First-principles data

CsBiN (C2/m, #12) by r²SCAN+rVV10 -> ε1 at 633 nm 3.2, imaginary part of the dielectric function at 633 nm 7.0
La2Cu2Zn15 (R-3m, #166) by r²SCAN -> ε1 at 633 nm -5.6, imaginary part of the dielectric function at 633 nm 26
Y3Ag5Al6 (Immm, #71) by r²SCAN -> ε1 at 633 nm -6.9, imaginary part of the dielectric function at 633 nm 22
Sr3Au4Ga2 (C2/m, #12) by r²SCAN -> ε1 at 633 nm -5.8, imaginary part of the dielectric function at 633 nm 14
Ca2AgZn3 (Cm, #8) by r²SCAN -> ε1 at 633 nm -12, imaginary part of the dielectric function at 633 nm 17
HfTi4Se10 (P-3m1, #164) by r²SCAN+rVV10 -> ε1 at 633 nm 1.6, imaginary part of the dielectric function at 633 nm 15
Ag2Zn2Sn (P4/mbm, #127) by r²SCAN -> ε1 at 633 nm -30, imaginary part of the dielectric function at 633 nm 21
UMoC2 (Pnma, #62) by r²SCAN -> ε1 at 633 nm 5.1, imaginary part of the dielectric function at 633 nm 20
ScRh2Sb (I4/mmm, #139) by r²SCAN -> ε1 at 633 nm 5.9, imaginary part of the dielectric function at 633 nm 20
Pd8GeP2 (C2/m, #12) by r²SCAN -> ε1 at 633 nm -1.9, imaginary part of the dielectric function at 633 nm 19
La3GaN (Imma) by r²SCAN+rVV10 -> ε1 at 633 nm -4.2, imaginary part of the dielectric function at 633 nm 19
Nb2GeB (P6_3/mmc, #194) by r²SCAN -> ε1 at 633 nm 9.1, imaginary part of the dielectric function at 633 nm 17